Simulation summary

When the band of the bend of OH bonded to Si (mixed with the rock of CH3 bonded to N; the highest in wavenumber of 3 such; one mode per cell) at the reacting site before the step O-H* + O-SiMe2(NMe2)* → (O)2SiMe2* + HNMe2 (earlier: SiMe2(NMe2)2 binds at O-H and loses NMe2 as HNMe2) on amorphous SiO2 with 4.1 OH per nm² (1.5 nm² cell) is calculated with r²SCAN+rVV10 (remark: one small patch, and a learned potential made the glass), the proportion of the band due to the named motion is 40 %.
When the band of the bend of SiH bonded to Si (one mode per cell) at the reacting site after the step Si2H5* → SiH* + SiH4(g) (at two bonded surface atoms (Si-Si2H5 and Si-H)) on otherwise H-covered Si(110) (1.3 nm² cell) is calculated with r²SCAN+rVV10 (remark: the product may have lower forms), the proportion of the band due to the named motion is 73 %.
We ran r²SCAN+rVV10 on the band of the twist of NH2 bonded to Hf and Si (one mode per cell) at the reacting site after the step N-H* + Hf(NMe2)4 → N-Hf(NMe2)3* + HNMe2 on β-Si3N4(0001) surface terminated with 6.0 NH2 and 6.0 NH per nm² (1.5 nm² surface cell) (remark: the product may have lower forms) and found that its proportion of the band due to the named motion is 49 %.
When the band of the bend of OH bonded to Hf (one mode per cell) at the reacting site before the step O-H* + HfBr4 → O-HfBr3* + HBr on hydroxylated m-HfO2(-111) with 2.3 terminal and 2.3 bridging OH groups per nm² (1.3 nm² surface cell) is calculated with r²SCAN+rVV10, the proportion of the band due to the named motion is 76 %.
When the band of the rock of CH3 bonded to C (mixed with the rock of CH3 bonded to N; the highest in wavenumber of 3 such; 4 modes per cell) at the reacting site after the step O-H* + Hf(NEtMe)4 → O-Hf(NEtMe)3* + HNEtMe on Ge(100)-(2×1) surface made up of H–Ge–Ge–OH dimers with all OH groups on one side of the row (1.3 nm² surface cell) is calculated with r²SCAN+rVV10 (remark: the product may have lower forms), the proportion of the band due to the named motion is 38 %.
When the band of the rock of NH2 bonded to Al (mixed with the wag of NH2 bonded to Al; rock of NH3 bonded to Al; the highest in wavenumber of 3 such; 5 modes per cell) on AlN(0001), with NH2 on three in four of the top Al atoms and NH3 on the rest (1.0 nm² cell) is calculated with r²SCAN+rVV10 (remark: the slab has an unscreened polarization field), the proportion of the band due to the named motion is 43 %.